Calculated properties

According to LAK with a full core hole on r2SCAN geometries, an O atom (neighbours Ga at 1.83 Å (which has 5 O), In at 2.10 Å (6 O), In at 2.15 Å (5 O)) in amorphous InGaZnO4 (cooled at 3 K/ps) (defect-free, quenched sample 7, 1 eV broadening, energy scale calibrated to ZnO's measured peak) (remark: not checked against measurements; a learned potential made the glass) has a peak cross-section of the O K-edge absorption (1st of 2 peaks) of 0.74 Mb and a peak cross-section of the O K-edge absorption (2nd of 2 peaks) of 0.86 Mb.

At the LAK with a full core hole on r2SCAN geometries level, an O atom (of a hydroxyl; neighbours In at 2.15 Å (which has 6 O), In at 2.24 Å (6 O), In at 2.39 Å (5 O); H at 0.981 Å; 0.98 Å from the defect) at interstitial H (charge +1; as a hydroxyl; nearest metals Ga at 2.6 Å, In at 2.6 Å, Ga at 2.7 Å, In at 2.8 Å and In at 3.0 Å) in a-In–Ga–Zn–O with cation ratio In:Ga:Zn = 2:3:1 (1 eV broadening, energy scale calibrated to ZnO's measured peak) (remark: not checked against measurements; a learned potential made the glass) shows a peak cross-section of the O K-edge absorption (1st of 2 peaks) of 1.24 Mb and a peak cross-section of the O K-edge absorption (2nd of 2 peaks) of 0.40 Mb.

According to r2SCAN with half a core hole, an O atom (neighbours Ga at 1.80 Å (which has 4 O), Ga at 1.82 Å (5 O), Zn at 2.09 Å (5 O); 3.04 Å from the defect) at an O vacancy (charge +2; the missing O was bonded to 3 Ga; nearest metals Ga at 2.6 Å, Ga at 2.7 Å, Ga at 2.8 Å, Ga at 3.0 Å and Ga at 3.4 Å) in amorphous Ga-Zn mixed oxide with a molar Ga-to-Zn ratio of 5:1 (1 eV broadening, energy scale calibrated to ZnO's measured peak) (remark: not checked against measurements; a learned potential made the glass) has a peak cross-section of the O K-edge absorption (1st of 2 peaks) of 1.02 Mb and a peak cross-section of the O K-edge absorption (2nd of 2 peaks) of 0.98 Mb.

According to r2SCAN with a full core hole, an O atom (neighbours Zn at 1.90 Å (which has 3 O), Zn at 1.93 Å (3 O), Zn at 1.95 Å (5 O), Zn at 2.04 Å (5 O)) in amorphous Ga-Zn oxide (Ga:Zn = 1:5) (defect-free, quenched sample 2, 1 eV broadening, energy scale calibrated to ZnO's measured peak) (remark: not checked against measurements; a learned potential made the glass) has a peak cross-section of the O K-edge absorption (1st of 4 peaks) of 0.84 Mb, a peak cross-section of the O K-edge absorption (2nd of 4 peaks) of 0.98 Mb, a peak cross-section of the O K-edge absorption (3rd of 4 peaks) of 0.55 Mb and a peak cross-section of the O K-edge absorption (4th of 4 peaks) of 0.40 Mb.